| Crystal | Symmetry | Theory | Crystallographic density Dx [g/cm^3] | Mean nearest-neighbour (NN) spacing [Å] | Cell parameter a [Å] | Lattice constant c [Å] | Mean distance between the B site and its first-shell neighbors [Å] |
|---|---|---|---|---|---|---|---|
| trigonal B₆NP₂As₃ | P3m1, trigonal | DFT-PBEsol | 4.326 | 1.907 | 3.199 | 15.83 | 1.960 |